Computed values

r²SCAN+rVV10//rev-vdW-DF2 run on Al(EtCp)(CH3) adsorbed on Al/Co-terminated CoAl(110) (remark: the same calculation in rev-vdW-DF2 missed its lab check; the slab's lower magnetic state isn't used) finished: formation energy (against Al(s), CH4(g) and H2(g)) = 5.14 eV
r²SCAN+rVV10 run on Si0.5Ge0.5(100)-(2×1), with one H on each dimer atom, Si atom (in SiH2; bonded to 2 H, and to Si and Ge of the surface) of reacted SiH2 (inserted into a surface Ge-Si bond), coverage 0.82 per nm² (remark: one random arrangement of the alloy; other products may be lower) finished: bond length Si-H = 1.49 Å, bond length Si-Si (to the surface) = 2.34 Å, bond length Si-Ge (to the surface) = 2.38 Å, height above the adsorbate-free surface's top heavy atom = 1.5 Å
RPBE//rev-vdW-DF2 run on surface decomposition of SiICH3* to SiCH3* + I* on the Si termination of TiSi2(111) in the C54 phase finished: activation barrier from the adsorbed reactant = 0.29 eV
r²SCAN ΔSCF on HSE06 geometries run on a-ZrO2/a-Al2O3 stack, O atom (bonded to 3 Al at 1.75 to 2.04 Å; 3.5 Å from the defect's centre; 3.3 Å into the amorphous Al2O3 from the interface) at interstitial H (charge -1; 2.0 Å into the amorphous Al2O3 from the interface) in a stack (remark: atoms' shifts narrowly missed their lab check; one small model of the interface; includes a wider rearrangement of the stack) finished: core-level O 1s binding-energy shift (relative to the same atom without the defect) = -0.26 eV
PBEsol on r²SCAN geometries run on tantalum carbide Ta2C (P-3m1), Al_Ta, rich limits set by the pure elements or spontaneous vacancies, ignoring other compounds (remark: not checked against measurements) finished: solution energy (Ta-rich, Al from bulk Al) = 1.81 eV, solution energy (C-rich, Al from bulk Al) = 0.81 eV
one-shot HSE06 on r²SCAN+rVV10 orbitals and geometries run on unsupported 3-cation-layer (111) slab cleaved from ferroelectric o-Hf0.5Zr0.5O2 (Pca21), polar axis c, Hf and Zr in alternate planes, in-plane lattice relaxed, with areas as cut, bare (remark: not checked against measurements; the k-mesh can miss a band edge) finished: electron affinity (from the bulk band edge, polarization's positive face) = 1.65 eV, electron affinity (from the bulk band edge, polarization's negative face) = 2.84 eV
harmonic transition-state theory on rev-vdW-DF2 run on elementary step NH3(ads) + Br(ads) → NH2(ads) + HBr(ads) on the Si-terminated (10-12) surface of NbSi2 (remark: this method missed its lab check on barriers) finished: log10 of the forward rate constant in s⁻¹ (200 °C, per site at unit coverages) = 0.0, log10 of the forward rate constant in s⁻¹ (300 °C, per site at unit coverages) = 2.2, log10 of the forward rate constant in s⁻¹ (400 °C, per site at unit coverages) = 3.7, log10 of the backward rate constant in s⁻¹ (300 °C, per site at unit coverages) = 8.7
HSE run on F on O's site in amorphous In-Zn oxide (In:Zn = 1:2), at an O site originally bonded to Zn at 1.92 Å, Zn at 1.99 Å, Zn at 2.08 Å, In at 2.10 Å, Fermi level at the conduction band minimum, against ½F2 and ½O2 (remark: a learned potential made the glass; not checked against measurements; one site in one model; a lower form of another sort isn't counted) finished: formation energy (charge +1) = -0.96 eV
RPBE//r²SCAN+rVV10 run on otherwise H-covered 4H-SiC(000-1) with bilayer steps, reaction C2H4(g) → C2H4* (addition to dangling bonds; one C atom bonds to each site) at an atom of a step's edge and the lower terrace's nearest (bare Si and bare C), 2.62 nm² cell (remark: not checked against measurements) finished: reaction energy (from the separated reactants to the product) = -2.66 eV
DD-PBE0 run on water impurity in amorphous InGaZnO4 (one extra H2O, in molecular form or as two OH groups), at a site beside a void where it rests at charge 0 as two hydroxyls, with O bonded to Zn at 2.03 Å, Zn at 2.20 Å, In at 2.29 Å, and O bonded to In at 2.18 Å, In at 2.19 Å, Fermi level at the conduction band minimum, against water vapour (remark: a learned potential made the glass; not checked against measurements, and a related check on crystals missed; without dispersion; one site in one model) finished: formation energy (charge 0) = -1.20 eV
CCSD(T)//ωB97X-D3(BJ) run on gas-phase electron-impact dissociative ionization Si(NSi2H6) + e⁻ → Si⁺ + NSi2H6 + 2e⁻ (remark: not checked against measurements) finished: thermochemical threshold energy at 0 K = 12.65 eV
r²SCAN run on zirconium nitride ZrN (Fm-3m), Mo diffusion via vacancies, on Zr's site, paired with a vacancy of Zr finished: Bader charge of Mo (in the lowest state) = 1.14 e, magnetic moment of Mo (in the lowest state) = 0.0 μB, relaxation volume (in the lowest state) = -7.0 Å³, shortest Mo-N distance (in the lowest state) = 2.27 Å
GGA-PBEsol run on rutile-type TiO2–SnO2 superlattice with (001) interfaces, 3 and 1 cation planes in turn, stress-free, space group Imma, the ideal rutile cell's axes a ≤ b (remark: the same calculation in PBEsol on the r2SCAN+rVV10 structure missed its lab check) finished: optical permittivity along a = 6.14, optical permittivity along b = 6.14, optical permittivity along c = 7.24
PBEsol on r²SCAN geometries run on interstitial La in amorphous SiOCN containing 11% H, charge +3, Fermi level at mid-gap, mean over cells' lowest sites (remark: not checked against measurements; the glass is a bond-switching model) finished: solution energy (against bulk La) = 0.79 eV, solution energy (against a free La atom) = -3.95 eV
ωB97M-V//ωB97X-D3(BJ) run on gaseous MgClBr, name: bromochloromagnesium finished: change in the cation's energy on relaxing from the neutral's geometry = -0.33 eV, change in the anion's energy on relaxing from the neutral's geometry = -0.53 eV
HISS run on interstitial O near the interface of orthorhombic HfO2(100) on amorphous SiO2, 1.3 Å into the amorphous SiO2 from interface 1, bonded to 1 O + 1 Si at charge 0, bonded to 1 Hf + 1 Si at charge -2 (remark: one site in one model; a metastable level in HSE06; the same calculation in HSE06 missed its lab check) finished: transition level above valence band of orthorhombic HfO2 (0/-1) = 3.44 eV, transition level above valence band of orthorhombic HfO2 (-1/-2) = 2.17 eV